Task: estimate the r2SCAN+rVV10 result for C8H8N2Br2 (#12).
Answer: carbon 2p occupation number per atom 2.8, occupied C 2p band center relative to the valence band maximum -4.25 eV, hydrogen 1s occupation number per atom 0.7, occupied H 1s band center relative to the valence band maximum -4.42 eV, nitrogen 2p occupation number per atom 3.5 and occupied N 2p band center relative to the valence band maximum -2.43 eV

Q: What does r²SCAN give for Sc2MgIn3 (#65)?
A: The elastic stiffness C11 is 105 GPa, the elastic stiffness C12 is 46.0 GPa, the elastic stiffness C13 is 58.0 GPa, the elastic stiffness C22 is 104 GPa, the elastic stiffness C23 is 40.2 GPa and the elastic stiffness C33 is 96.3 GPa.

Q: What does r²SCAN give for CeV2Al20 (#227)?
A: The Ce 5d PDOS at E_F (states/eV/Ce atom) is 0.40, the Ce 4f PDOS at E_F (states/eV/Ce atom) is 1.87, the V 3d PDOS at E_F (states/eV/V atom) is 0.76 and the Al 3p PDOS at E_F (states/eV/Al atom) is 0.17.

Task: estimate the r²SCAN result for MgAg2Sb (#139).
Answer: formation energy from the elements -0.1 eV/atom

Task: estimate the r²SCAN result for Cu6InAl (#25).
Answer: plasma energy ħω_p 8.02 eV, √⟨v_F²⟩ 10.1 ×10⁵ m/s, product of electrical resistivity ρ and carrier mean free path λ 8.07 ×10⁻¹⁶ Ω m², lowest plasma frequency ω_p 7.44 eV, max. plasma freq. 8.71 eV and product of bulk resistivity and mean free path (ρ_0λ) along the optimal axis 7.26 ×10⁻¹⁶ Ω m²

Q: What does r²SCAN give for BaRu4B4 (P42/n)?
A: The Re(ε) at 633 nm is 6.3 and the ε_2 at 633 nm is 22.

Task: estimate the r2SCAN+rVV10 result for NiPdTe4 (#10).
Answer: maximum ρλ over the transport axes 17.3 ×10⁻¹⁶ Ω m²

Q: What does r²SCAN give for Ag2Zn5Al (#55)?
A: The unscreened intraband plasma energy is 8.20 eV, the unscreened plasma energy (minimum over polarisation directions) is 7.23 eV, the lowest-energy plasmon is 11.40 eV, the plasmonic quality factor −ε_1/ε_2 at 633 nm is 2.0, the solar energy absorption of an opaque layer is 15 % and the visible light transmittance of a 10 nm film is 22 %.

Task: estimate the r²SCAN result for Y12Ga9Ge11 (#38).
Answer: mean Bader charge on yttrium atoms 1.58 e, mean Bader charge on gallium atoms -0.72 e and mean Bader charge on germanium atoms -1.13 e

Task: estimate the r²SCAN result for Sc2TiRh5B2 (P4/mbm).
Answer: maximum ρλ over the transport axes 159 ×10⁻¹⁶ Ω m²

Task: estimate the r2SCAN+rVV10 result for Tl2HgNpBr8 (#10).
Answer: net magnetization 0.2 μB/atom

Q: What does r²SCAN give for Hf3Zn2In (#123)?
A: The elastic stiffness C11 is 156 GPa, the elastic stiffness C12 is 90.6 GPa, the elastic stiffness C13 is 96.7 GPa, the elastic stiffness C33 is 139 GPa, the elastic stiffness C44 is 76.3 GPa and the elastic stiffness C66 is 53.1 GPa.

Q: What does r²SCAN give for Cu2PS4 (I-42m)?
A: The net magnetization is 0.1 μB/atom.

Q: What does r2SCAN+rVV10 give for MgGa2TeSe6 (#15)?
A: The gallium 4s occupation number per atom is 1.0, the occupied Ga 4s band center relative to the valence band maximum is -7.46 eV, the gallium 4p occupation number per atom is 1.7, the tellurium 5s occupation number per atom is 1.9, the occupied Te 5s band center relative to the valence band maximum is -11.85 eV and the tellurium 5p occupation number per atom is 3.2.

Task: estimate the r²SCAN result for Pd12Pt5Au (#12).
Answer: cell volume per atom 15 Å³ per atom

Q: What does r²SCAN give for Hf2TiRh (#123)?
A: The nearest-neighbour Hf–Rh distance is 2.84 Å and the nearest-neighbour Hf–Ti distance is 2.93 Å.